Computed values

Calculations on Ba3Pd6Sb2As [P-3m1] with r²SCAN+rVV10 yield a shortest Pd–As distance of 2.39 Å, a shortest Pd–Sb distance of 2.63 Å and a shortest Ba–Pd distance of 3.27 Å.